Formula & Case & Method & Remark & O 1s binding energy shift in the initial-state approximation, relative to the O mean in the pristine film [eV] & Initial-state O 1s core-level shift (CLS) from the same atom's binding energy in the pristine structure [eV] \\
\hline
a-InGaZnO4 & O atom (bonded to 1 In, 1 Ga and 2 Zn; 3.46 Å from the defect) at an O vacancy holding one H (charge -1; as H on metal; the missing O was bonded to 2 In, 1 Ga and 1 Zn; nearest metals In at 1.6 Å, In at 2.0 Å, Zn at 2.2 Å, Ga at 3.3 Å and Ga at 3.4 Å) & r²SCAN & not checked against measurements; a learned potential made the glass; metals trap two of the electrons, and in HSE06 such forms are almost never as stable as charge +1; without the cell's charged background, about 0.2 eV higher per unit of positive charge; with the core hole its sign may differ & 0.00 & -0.04 \\